zircon (ZrSiO₄), phosphorus-vacancy pair (P_Si–V_Zr), charge -3, C2v symmetry by HSE06 at r2SCAN's lattice => interatomic distance d_P–O from the defect P, averaged over 2 adjacent O atoms 1.498 Å